{"compound": "the gas-phase ligand exchange Rh(Me-amd)(CO)2 + Al(CH3)3 → Rh(CH3)(CO)2 + Al(Me-amd)(CH3)2", "system": "Me-amd: N,N'-dimethylacetamidinate", "method": "transition-state theory with Eckart tunneling on PBE0-D3(BJ)//ωB97X-D3(BJ)", "remark": "not checked against measurements; one step's saddle wasn't found in DFT; overstated, as the saddle lies below the reactants; the pair may be trapped as a complex", "log10 of the high-pressure-limit rate constant (cm³ molecule⁻¹ s⁻¹) at 100 °C": -10.1, "log10 of the high-pressure-limit rate constant (cm³ molecule⁻¹ s⁻¹) at 200 °C": -11.2, "log10 of the high-pressure-limit rate constant (cm³ molecule⁻¹ s⁻¹) at 300 °C": -11.9, "log10 of the high-pressure-limit rate constant (cm³ molecule⁻¹ s⁻¹) at 400 °C": -12.4}
{"compound": "gas-phase abstraction reaction Rh(C5H4C2H5)(CO)2 + NH2 → Rh(cyclo[C(CHCH3)CHCHCHCH])(CO)2 + NH3", "method": "transition-state theory with Eckart tunneling on PW6B95-D3(BJ)//ωB97X-D3(BJ)", "remark": "not checked against measurements", "log10 of the high-pressure-limit rate constant (cm³ molecule⁻¹ s⁻¹) at 100 °C": -14.5, "log10 of the high-pressure-limit rate constant (cm³ molecule⁻¹ s⁻¹) at 200 °C": -14.2, "log10 of the high-pressure-limit rate constant (cm³ molecule⁻¹ s⁻¹) at 300 °C": -13.9, "log10 of the high-pressure-limit rate constant (cm³ molecule⁻¹ s⁻¹) at 400 °C": -13.7}